| Crystal | Symmetry | System | Theory | Mean reaction energy for full F2 release [eV per molecule] | Theoretical gravimetric F2 release capacity [%] |
|---|---|---|---|---|---|
| monoclinic LiAgF4 | C2/c, monoclinic | species: F2 | r²SCAN | 5.53 | 39.8 |